Calculated properties

| Crystal | Symmetry | Case | Method | Remark | Result | observed |
|---|---|---|---|---|---|---|
| TiCl₄ on fluorinated monoclinic HfO₂(001) with F_br at 7.6 nm⁻² | - | intact molecule, surface coverage 0.95 nm^-2 | r2SCAN+rVV10 | one of several forms of this termination; the surface is metastable, as it has a lower form | net QTAIM charge of the adsorbate -0.04 e; ΔE_vac on adsorption 0.33 eV | - |
| InGaZnO₄ with an amorphous structure | - | O atom (bonded to 2 In and 1 Zn; 2.88 Å from the defect) at an O vacancy holding one H (charge +1; as H on metal; the missing O was bonded to 2 In and 2 Zn; nearest metals Zn at 1.9 Å, In at 2.0 Å, In at 2.4 Å, Zn at 2.5 Å and Zn at 3.8 Å) | HSE06 on r2SCAN geometries | such values missed their lab check; a learned potential made the glass | electric quadrupole coupling constant C_Q of the O-17 nucleus 3.93 MHz | - |
| β-MoSi₂ | - | point defect F_Si | r2SCAN with HSE06 band edges | an unsure finite-size correction; a charge may not be stable; a less sure level; this method missed its lab check | transition level (3-/5-) above E_v 0.47 eV; transition level (3-/5-) below E_c 0.07 eV | - |
| rhombohedral Al₄C₃ | - | - | optB88-vdW//rev-vdW-DF2 | not checked against measurements | formation energy -0.25 eV per atom | formation enthalpy = -215.8 kJ/mol (298 K) |
| the aqueous cleavage of the Hf-O bond of HfF3-OSi(OH)3 (a cluster model of a silicate of Hf) by H2O2 (keeping its O-O bond) | - | 3 further explicit waters, etchant at 1 mol/L, a path on which the metal first binds the new group | ωB97M-V/SMD//B3LYP-D4 | this method missed its lab check; includes the metal's uptake of water; the metal may hold too few waters; forms with a further bridge, which can be much lower, were left out | E_elec(RC) rel. to isolated reactants -149.5 kJ/mol; TS1 electronic energy relative to the free reactants (Hf-O bond forms) -125.7 kJ/mol; electronic energy of intermediate I1 (bond retained, non-aqua ligand newly attached to the metal) measured from the separated-reactant limit -138.3 kJ/mol; ΔE(TS2, 2 H transfers) relative to separated reactants -89.9 kJ/mol; ΔE_elec (separated reactants → Int2, bond intact, new metal-bound group other than H2O) -130.7 kJ/mol; electronic energy of TS3 (Hf-O bond cleavage) relative to the separated reactants -95.6 kJ/mol | - |
| gas-phase dissociative electron attachment e⁻ + SiMe(vinyl) → SiMe⁻ + C2H3 | - | - | CCSD(T)//ωB97X-D3(BJ) | not checked against measurements | thermodynamic energy threshold E_thr at 0 K 2.80 eV | - |
| diamond (C) | - | point defect F_C, minimum-energy configuration at every charge state | r2SCAN | - | ΔV_rel (q = +1, E_F = E_V) 6.4 Å3; relaxation volume in charge state +1 with the Fermi level at the conduction band minimum 7.2 Å3; min. slope of formation energy vs. (001) biaxial tensile strain across orientational variants of the defect, q = +1, E_F = VBM -324 meV/%; maximum dE_f/dε over defect orientations for biaxial tensile strain in the (001) plane, q = +1, E_F at the VBM -313 meV/%; lowest slope of formation energy vs. tensile strain among defect orientations, uniaxial stress along [110], charge +1, Fermi level at the valence band maximum -173 meV/%; max. dE_f/dε over orientations (uniaxial stress ∥ [110], tensile ε > 0, q = +1, E_F = E_VBM) -147 meV/% | - |
| isolated system of one neutral titanium atom and one neutral mercury atom | - | lowest-lying state found, unrestricted orbitals | scalar-relativistic r2SCAN | - | S² expectation value at an internuclear distance of 2.2 Å 6.01; S² expectation value at an internuclear distance of 2.4 Å 6.01; S² expectation value at an internuclear distance of 2.6 Å 6.01 | - |
| AlIr | No. 221 | randomly distributed Al vacancies, Al-site fraction 24%, overall site fraction 11.8/100 | LDA on PBEsol geometries | - | N(E_F) 0.50 states/(eV atom) | - |
| the reaction Ni(CH2CHCH2)2(g) + Si2H6(g) → NiSi2(s) + CH3CHCH2(g) + CH2CCH2(g) + 3 H2(g) | - | - | ωB97M(2) with measured sublimation enthalpies and rev-vdW-DF2's formation energy of the solid | the same calculation in ωB97M-V missed its lab check | heat of reaction at 298 K (ΔH) -0.30 eV | - |
| the gas-phase dissociative ionization e⁻ + W(OMe) → W + OCH3⁺ (rearranged) + 2 e⁻ | - | - | CCSD(T)//ωB97X-D3(BJ) | not checked against measurements; includes a large, rough spin-orbit shift; a ground state's spin is unsure | thermodynamic energy threshold E_thr at 0 K 11.19 eV | - |
| reaction Mo(C6H6)2* + O* → Mo(cyclo[CCHCHCHCHCH])(C6H6)* + OH* on Mo(110) precovered with 4.6 O per nm² | - | surface cell area 1.75 nm² | optB88-vdW//rev-vdW-DF2 | the same calculation in rev-vdW-DF2 missed its lab check on clean surfaces' barriers | E_a relative to separately adsorbed reactants 1.59 eV | - |
| amorphous Si₃N₄ surface with 4.3 NH₂ nm⁻² and 4.3 NH nm⁻² | - | tricarbonyl(trimethylenemethane)ruthenium adsorbed on a full inhibitor layer of acetic acid (bound by AcOH + NH2* → C2H3O2* + NH3; 4.3 per nm²), less one molecule per cell,, 1.16 nm² supercell | ωB97M-V//r2SCAN+rVV10 | not checked against measurements; one patch of a glass that a learned potential made; the slab has a lower form | molecular adsorption energy (negative if bound) -0.73 eV | - |
| pristine W(110) | - | reaction Hf(NEtMe)4 → Hf(NEtMe)3* + NEtMe* (Hf(NEtMe)4 = tetrakis(ethylmethylamido)hafnium) at a full inhibitor layer of butylphosphonic acid (bound by BuPO3H2 → PC4H10O3* + ½ H2; 5.4 per nm²), 1.48 nm² supercell | r2SCAN+rVV10 | not checked against measurements; a surface atom is drawn up, over an unknown barrier; its electronic state is in doubt; the inhibitors move aside, over an unknown barrier; the top may be a constrained point on the way into the layer | transition-state energy referenced to the reactants at infinite separation 9.43 eV; ΔE_TS = E_TS(with inhibitor) − E_TS(without inhibitor), best site on each surface 12.70 eV | - |
| amorphous In-Ga oxide (In:Ga = 1:2) | - | In atom (bonded to 6 O; 3.97 Å from the defect) at an O vacancy holding one H (charge +1; as H on metal; the missing O was bonded to 1 In and 3 Ga; nearest metals Ga at 2.1 Å, Ga at 2.1 Å, In at 2.2 Å, Ga at 2.4 Å and Ga at 3.2 Å) | r2SCAN | such values missed their lab check, which had only other elements; a learned potential made the glass | QCC C_Q for In-115 197 MHz; asymmetry parameter η of the electric field gradient tensor 0.52 | - |
| amorphous In-Ga-Zn oxide (In:Ga:Zn = 10:1:1) | - | In atom (bonded to 6 O at 2.09 to 2.28 Å), defect-free, quenched sample 4 | r2SCAN with semicore states | such values missed their lab check, which had only other elements; a learned potential made the glass | QCC C_Q for In-115 192 MHz | - |